Calculations on Ta2Ni3PdAu2 (C222) with DFT-LDA (remark: doubtful: it includes the strain energy of another functional's geometry) yield an energy of mixing from TaPd2Au and TaNi2Au in the I4/mmm structure of 30.21 meV/atom.